DFT results

Calculations on ordered PtGe0.5Si0.5 (Cm) with DFT-LDA yield a ΔH_f of -0.62 eV/atom.